First-principles data

* Ba2NiMoSe6 (Fm-3m), at p = 6 GPa: DFT-PBEsol unit-cell parameter a 9.618 Å, crystallographic density D_x 6.743 g/cc, ⟨d_NN⟩ 2.567 Å, distance from molybdenum to the closest atom in its first coordination shell 2.466 Å, distance from molybdenum to the furthest atom in its first coordination sphere 2.466 Å, ΔV/V_0 -6.946 %
* Cd2SO (P4/mmm): DFT-PBE (remark: doubtful: the gap is so narrow that the bands may be crossed or inverted) calculated band gap 0.04 eV